| Compound | Symmetry | System | Method | Remark | Result |
|---|---|---|---|---|---|
| m-HfO₂ (001) slab in vacuum (P21/c, 6 cation layers) | - | 2x1 cell, bare film, Zr-doped at 1 Hf sites, cell area 53 Å², dopants at the surface cation sites | r²SCAN on r²SCAN+rVV10 geometries | the same calculation in r2SCAN+rVV10 missed its lab check | segregation energy from the film's middle (negative if favorable) -0.177 eV per Zr |
| HCOOH* → CHOH* + O* on Cp-precovered Ir(211) (1.6 Cp/nm²) | - | periodic surface cell of 1.82 square nanometres | optB88-vdW//rev-vdW-DF2 | the same calculation in rev-vdW-DF2 missed its lab check on clean surfaces' barriers; the clean surface's cell may differ in width | change in transition-state energy from the clean surface, with both energies relative to the gas -0.02 eV |
| Cu diffusion along the coincidence interface of Ru(0001) with Si-terminated 3C-SiC(111) | - | 4:3 lattice match, 30° rotation, strains of 1.4% and 1.4% in SiC | r²SCAN | this method missed its lab check; an idealized interface; metastable, as the host can rebuild around the defect | Cu interstitial/interstitialcy migration energy, [21̄1̄0] direction 0.53 eV; Cu interstitial/interstitialcy migration energy, [011̄0] direction 0.53 eV |
| fluorine incorporated in place of oxygen in an amorphous InGaZnO₄ network quenched at 270 kelvin per picosecond | - | site: O, original first shell: 3 Zn at 1.89/1.95/2.10 Å + 1 In at 2.17 Å | HSE06 (relaxed in HSE06) | a learned potential made the glass; not checked against measurements; one site in one model | Fermi level, counted upwards from the conduction band minimum, at which the ion takes two electrons and parts into a neutral O vacancy and a distant ion (charge +1) 0.36 eV |
| GaN(0001), with OH on three in four of the top Ga atoms and H₂O on the rest | - | reaction O-H* + InMe3 → O-InMe2* + CH4 (first ligand exchange), 1.05 nm² simulation cell | RPBE//r²SCAN+rVV10 | r2SCAN+rVV10 missed its lab check on barriers; other bonds change too; the polar slab has an unscreened field | activation energy from the adsorbed state 0.43 eV; energy of the transition state above the separated reactants 0.64 eV; backward barrier from the adsorbed products 1.70 eV; max(Ej − Ei) over all states i and later states j of the reaction path, including the desorbed state 0.64 eV |
| amorphous 1:2:1 indium-gallium-zinc oxide | - | Ga atom (bonded to 5 O at 1.83 to 2.01 Å), defect-free, melt-quenched sample 8 | LAK on r²SCAN geometries | such values missed their lab check; a learned potential made the glass | ⁷¹Ga quadrupole coupling constant (C_Q) -8.6 MHz |
| amorphous In-Ga-Zn oxide (In:Ga:Zn = 1:3:6) | - | O atom (bonded to 2 Ga and 2 Zn; to 1 Ga and 2 Zn without the defect; 3.59 Å from the defect) at an O vacancy holding one H (charge -1; as H on metal; the missing O was bonded to 4 Zn; nearest metals Zn at 1.6 Å, Zn at 1.8 Å, Zn at 1.8 Å, Zn at 2.3 Å and Zn at 3.1 Å) | HSE06 on r²SCAN geometries | such values missed their lab check; a learned potential made the glass; metals trap two of the electrons, and in HSE06 such forms are almost never as stable as charge +1 | ¹⁷O NMR quadrupolar coupling parameter C_Q -2.56 MHz |
| a-InGaO (In:Ga = 2:1) | - | In atom (bonded to 5 O and 1 H; to 6 O without the defect; 2.08 Å from the defect) at an O vacancy holding one H (charge +1; as H on metal; the missing O was bonded to 4 In; nearest metals In at 2.1 Å, In at 2.1 Å, In at 2.4 Å, In at 2.5 Å and Ga at 3.4 Å) | HSE06 on r²SCAN geometries | such values missed their lab check, which had only other elements; a learned potential made the glass | ¹¹⁵In nuclear quadrupole coupling constant (C_Q) -278 MHz |
| gaseous C2F5CN | - | name: pentafluoropropionitrile | binary-encounter-Bethe (BEB) theory on G0W0 levels//ωB97X-D3(BJ) | not checked against measurements | total electron-impact ionization cross section at 200 eV 10.2 Å²; total electron-impact ionization cross section at 500 eV 6.77 Å²; total electron-impact ionization cross section at 1000 eV 4.31 Å² |
| Si–Si bond scission in SiF₃-SiF₃ (Si cluster model) by aqueous OH⁻ | - | plus 3 explicit H2O, etchant conc. 1 M, proceeding associatively | r²SCAN-D4/SMD//B3LYP-D4 | this method missed its lab check | Gibbs free energy of the product complex relative to the separated reactants at 25 °C -210.7 kJ mol⁻¹ |
| F transport along the Σ9 (221)[11̄0] symmetric tilt GB in bcc W | - | - | GGA-PBEsol | the same calculation in r2SCAN missed its lab check | relative energy of substitutional F, referenced to the most stable F state there 0.00 eV |
| reaction Rh(Cp)* → Rh(cyclo[CCHCHCHCH])* + H* on Al/Rh-terminated RhAl(110) precovered with 3.0 Cl per nm² | - | periodic surface cell of 1.01 square nanometres | harmonic transition-state theory on r²SCAN+rVV10//rev-vdW-DF2 | the same calculation in rev-vdW-DF2 missed its lab check on clean surfaces' barriers | lg(k_fwd/s⁻¹) at 200 °C -0.1; lg(k_fwd/s⁻¹) at 300 °C 2.1; lg(k_fwd/s⁻¹) at 400 °C 3.7; log10 of the reverse rate coefficient in s⁻¹ per surface site at 300 °C, for unit coverages of the reacting species 3.5 |
| a-InGaO (In:Ga = 1:1) | - | Ga atom (bonded to 5 O; 3.22 Å from the defect) at an O vacancy (charge +2; the missing O was bonded to 2 In and 1 Ga; nearest metals In at 2.1 Å, In at 2.7 Å, Ga at 3.0 Å, Ga at 3.0 Å and Ga at 3.2 Å) | r²SCAN | not checked against measurements; a learned potential made the glass; includes a lasting rearrangement of the glass; without the cell's charged background, about 0.2 eV higher per unit of positive charge; with the core hole its sign may differ | Ga 1s binding energy shift without final-state effects, relative to the Ga average in the defect-free film -0.40 eV; ΔEB(Ga 1s, initial state) with respect to the same site in the defect-free cell 0.07 eV |
| neutral Si–N bond hydrolysis in SiF₃–NHCH₃ (SiCN cluster model) in water | - | pure water, 3 explicit water molecules added, via the associative pathway | ωB97M-V/SMD//B3LYP-D4 | this method missed its lab check; the change with temperature is unreliable; ωB97M-V's Si-N barriers are far below those from measured etch rates | maximum Gibbs energy rise from the reactants or any minimum to a later transition state at 80 °C 47.0 kJ mol⁻¹; log10 of the pseudo-first-order Eyring rate constant per bond in s⁻¹ at 80 °C in pure water 5.9; maximum Gibbs energy rise from the reactants or any minimum to a later transition state at 160 °C 46.8 kJ mol⁻¹; log10 of the pseudo-first-order Eyring rate constant per bond in s⁻¹ at 160 °C in pure water 7.3 |
| amorphous In-Ga oxide (In:Ga = 1:2) | - | In atom (neighbours O at 2.07, 2.08, 2.11, 2.12 and 2.26 Å; nearest metal Ga at 3.02 Å; 2.19 Å from the defect) at an O vacancy (charge +2; the missing O was bonded to 2 In and 1 Ga; nearest metals Ga at 2.1 Å, In at 2.2 Å, In at 2.4 Å, Ga at 2.9 Å and Ga at 3.4 Å) | LAK on r²SCAN geometries | such values missed their lab check, which had only other elements; a learned potential made the glass | ¹¹⁵In nuclear quadrupole coupling constant (C_Q) -222 MHz; electric field gradient asymmetry parameter 0.46 |
| an O vacancy with added 2 H near the interface of amorphous ZrO2 on amorphous SiO2 | - | 0.3 Å into the amorphous ZrO2 from interface 1 | r²SCAN | one site in one model; not checked against measurements | interstitial-H binding energy (positive if bound) relative to 2 separate H_i 4.0 Å into amorphous SiO₂, Fermi energy at the a-ZrO₂ CBM 1.78 eV |
| a-GaZnO (Ga:Zn = 1:2) | - | Ga atom (bonded to 5 O; to 4 O without the defect; 2.68 Å from the defect) at interstitial H (charge -1; as a hydroxyl; nearest metals Zn at 2.5 Å, Zn at 2.6 Å, Ga at 2.7 Å, Zn at 2.7 Å and Ga at 2.7 Å) | r²SCAN | such values missed their lab check; a learned potential made the glass; metals trap two of the electrons, and in HSE06 such forms are almost never as stable as charge +1; includes a lasting rearrangement of the glass | ⁷¹Ga quadrupole coupling constant (C_Q) 10.7 MHz; electric field gradient asymmetry parameter 0.39 |
| amorphous SiO2 with 4.1 OH per nm² | - | reaction O-Si(OMe)3* + H2O → O-Si(OH)(OMe)2* + MeOH (co-reactant's ligand exchange; following O-H* + Si(OMe)4 → O-Si(OMe)3* + MeOH; the grafted Si is bonded to one O of the surface), 1.45 nm² cell | transition-state theory on rev-vdW-DF2//r²SCAN+rVV10 | r2SCAN+rVV10 missed its lab check on barriers; a higher saddle may lie on the way; one patch of a glass that a learned potential made | log10 of the number of barrier crossings per second per free site from the gas at 1 Torr, 100 °C -6.1; log10 of the number of barrier crossings per second per free site from the gas at 1 Torr, 200 °C -4.6; log10 of the number of barrier crossings per second per free site from the gas at 1 Torr, 300 °C -3.7; log10 of the number of barrier crossings per second per free site from the gas at 1 Torr, 400 °C -3.0; log₁₀ of the first-order rate constant for reaction from the adsorbed state, in s⁻¹, at 100 °C -1.1; log₁₀ of the first-order rate constant for reaction from the adsorbed state, in s⁻¹, at 200 °C 1.4 |
| otherwise hydrogen-terminated Ge(001) 2x1 surface | - | reaction C3H7* → H* + C3H6(g) (β-hydride elimination; the group's β H atom goes to the Ge atom that bore the alkyl) at the two atoms of one dimer (Ge-C3H7 and Ge-H), 2.56 nm² simulation cell | rev-vdW-DF2//r²SCAN+rVV10 | not checked against measurements | reaction energy to the separated products 1.35 eV; ΔEr to the adsorbed product state, prior to desorption 1.15 eV; energy of desorption of the gaseous product 0.21 eV |
| reaction Al(acac)(CH3)* → Al(acac)* + CH3* on Al-terminated Ni2Al3(10-11) | - | acac: acetylacetonate | rev-vdW-DF2 | this method missed its lab check; only an estimate, as no saddle converged | Ea from the adsorbed reactant 0.95 eV |
| homogeneous gas-phase protolytic reaction between HfH₂(CH₃O)₂ and H₂ producing HfH₃(CH₃O) and CH₃OH | - | - | ωB97M-V//ωB97X-D3(BJ) | this method missed its lab check on activation energies; the saddle lies below the separated products | enthalpic barrier at 298 K from infinitely separated reactants along the singlet reaction path 139.1 kJ mol⁻¹ |
| Si diffusion along the fcc Rh Σ3[11̄0](111) STGB | - | - | r²SCAN | this method missed its lab check | Em of the Si–vacancy complex on Rh sites, ∥ [11̄0] 1.05 eV; Em of the Si–vacancy complex on Rh sites, ∥ [112̄] 1.05 eV |
| alpha-SnO | P4/nmm | N on O's site next to a vacancy of O, charge -1, C1 but nearly C2 symmetry | RPBE at r²SCAN's lattice | - | interatomic distance d_N–Sn from the defect N, averaged over 4 adjacent Sn atoms 2.205 Å |
| metal-ferroelectric-metal stack of (111)-oriented Pca2_1 Hf₀.₅Zr₀.₅O₂ and Pt(111) electrodes at zero bias | - | 6 cation planes thick, ordered alloy, fcc Pt strained to fit the film, abrupt single-domain model, polarization counted from cubic fluorite, with Ta in place of all the outermost cations and 1/2 O added for each outermost cation at its top interface, polarized toward the top interface | TASK on r²SCAN+rVV10 geometries | not checked against measurements; an electrode reconstructed | E⊥ in the film (normal to the film plane, negative if opposing P) -2.1 MV/cm |
| In_5 on clean GaAs(110) | - | minimum-energy surface-parallel geometry | r²SCAN+rVV10 | the program warned about an electronic state; the flat form isn't level | min. d(In–In), intracluster 3.04 Å; shortest bond length to surface Ga 2.79 Å; total Bader charge of the cluster 1.38 e; μ_spin(cluster), Hirshfeld 0.6 Bohr magnetons; adhesion energy from a single-point free-cluster reference at the supported geometry (positive if bound) 5.82 eV |
| Hf at the bcc Mo Σ9 (221)[11̄0] symmetric tilt GB | - | area per solute atom of 0.89 nm² | GGA-PBEsol | only its sign in r2SCAN was checked against measurements | Rice-Wang change in work of separation per solute atom, solute at its most stable site on either fracture surface (negative if embrittling) 0.35 eV |
| gaseous Lu(OH)3 | - | name: trihydroxolutetium | G0W0@ωB97X-D3(BJ)//ωB97X-D3(BJ) | not checked against measurements | binding energy of occupied level 1, counted from the highest, with levels of like energy grouped 10.6 eV; binding energy of occupied level 2, counted from the highest, with levels of like energy grouped 10.9 eV; binding energy of occupied level 3, counted from the highest, with levels of like energy grouped 11.2 eV; binding energy of occupied level 4, counted from the highest, with levels of like energy grouped 14.9 eV; binding energy of occupied level 5, counted from the highest, with levels of like energy grouped 15.1 eV; binding energy of occupied level 6, counted from the highest, with levels of like energy grouped 15.4 eV |
| gas-phase dissociative electron attachment e⁻ + ZrH(iPr)3 → Zr(iPr)3⁻ (rearranged) + H | - | - | B2GP-PLYP-D3(BJ)//ωB97X-D3(BJ) | not checked against measurements | 0 K thermochemical threshold energy 2.75 eV |
| interstitial C near the interface of nitrided SiO2 on the polar faces of 4H-SiC | - | 0.6 Å into the amorphous SiO2 from interface 2, the C face, (000-1), of 4H-SiC against nitrided SiO2, bonded to 2 C at charge +2, bonded to 1 C + 3 Si at charge -2, Fermi level at the VBM of 4H-SiC, against graphite | HISS | one site in one model; includes a wider rearrangement of the stack; its rebonding leaves an atom further out short of a bond; the defect moves or rebonds away from this site; not converged with the cell's size; not checked against measurements | ΔEf, charge state 0 0.93 eV |
| monoclinic HfO2 | P21/c | S on O's site next to Zr on Hf's site, charge -1, spin 1/2, on the O site with 3 Hf at a mean 2.08 Å, about C1 symmetry, nucleus: Hf with 7 O at 2.05 to 2.27 Å, 3.16 Å from the atom with the most spin | PBEsol on HSE06 geometries | - | Voronoi spin population of the atom 0.112 electrons |
| BH₂N(C(CH₃)(NCH(CH₃)₂))(CH(CH₃)₂)* → iPr-amd* + BH₂* on Cu(111) | - | iPr-amd: N,N'-diisopropylacetamidinate | harmonic transition-state theory on optB88-vdW//rev-vdW-DF2 | the same calculation in rev-vdW-DF2 missed its lab check on barriers; a lower, chelated state may have been missed | lg(k_fwd/s⁻¹) at 200 °C 1.2; lg(k_fwd/s⁻¹) at 300 °C 3.3; lg(k_fwd/s⁻¹) at 400 °C 4.8 |
| AlH2Cp adsorbed on Al/Ru-terminated RuAl(110) | - | - | r²SCAN+rVV10//rev-vdW-DF2 | the same calculation in rev-vdW-DF2 missed its lab check; an adsorbate's ring lies on the surface, and has nearly left its metal; the slab's lower magnetic state isn't used | formation energy (against AlH2Cp(g)) -4.77 eV; formation energy E_f with respect to solid aluminum and gaseous CH₄ and H₂ 2.64 eV |